Crystal	Space group	Case	experiment	Method	Result
Cs2NaLi2I5	C2/m	-	-	r2SCAN+rVV10	volume 39 Å³/atom
MnFe3Si2	P-3m1	-	-	DFT-PBE	volume 11 Å³/atom
Ruddlesden–Popper Cs2PbI2Cl2	-	-	optical gap 3.01 eV (diffuse reflectance)	r2SCAN with spin-orbit coupling	band gap with spin-orbit coupling in r2SCAN 1.95 eV
Li3AuSe2	Ibam	-	-	DFT-r2SCAN	net moment 0.0 μB/atom
trigonal CrOs	P-3m1	spin-restricted	-	DFT-PBE	energy of formation 0.2 eV/atom
orthorhombic Rb2CuF4	Cmce	-	-	DFT-PBE	largest atomic moment 0.70 μB; magnetisation 0.09 T; lead of parallel spins over the best other order 0.0 meV per magnetic atom
rhombohedral HfNbGaC	R-3m	-	-	DFT-r2SCAN	net moment 0.0 μB/atom
orthorhombic Zn2SnON2	Cmc21	-	-	DFT-r2SCAN	net moment 0.0 μB/atom